Fm-3m Ni(100) on Pnma CaMnO3(010) was studied in r2SCAN+rVV10 with HSE06 band edges (remark: this method failed a lab check: a barrier's change between two metals on one substrate), where its electron barrier equals -0.19 eV and its hole barrier equals 2.10 eV.